Q: What does DFT (r2SCAN) give for interstitial H neighboring interstitial H in quartz (silicon dioxide) (P3221) (charge 0, C2 symmetry, local vibrational mode: the only one, mainly a stretch of H-H)?
A: The change in harmonic vibrational wavenumber upon substituting deuterium for both hydrogen atoms in the defect is -1320.8 cm⁻¹ and the H/D wavenumber ratio in the harmonic approximation on deuteration of both of the defect's hydrogen atoms is 1.414.

Q: What does DFT (r2SCAN) give for substitutional C neighboring substitutional S in diamond cubic silicon (Fd-3m) (charge 0, C3v symmetry, local vibrational mode: the only one, 2-fold degenerate)?
A: The Δω_harm (¹²C→¹³C at defect C) is -24.9 cm⁻¹.

Task: estimate the DFT (r2SCAN) result for interstitial C next to interstitial N in 4H-SiC (P63mc) (4H polytype, charge -1, C1 symmetry, local vibrational mode: the 4th highest of 7) (remark: may lie within the host's longitudinal optical band).
Answer: Δω_harm (¹²C→¹³C at defect C) -5.0 cm⁻¹ and isotope shift of the harmonic wavenumber (¹³C in place of ¹²C at a nearby C) -11.8 cm-1

Q: What does DFT (r2SCAN) give for interstitial B in monoclinic hafnium dioxide (P21/c) (charge -1, C1 symmetry, local vibrational mode: the only one, mainly a stretch of O-B) (remark: its lab check passed, but had no case like this)?
A: The Δω_harm (¹¹B→¹⁰B at defect B) is 33.4 cm⁻¹ and the harmonic wavenumber shift Δν for ¹⁸O-for-¹⁶O substitution at one oxygen atom 1.40 Å from the defect's boron is -21.9 cm⁻¹.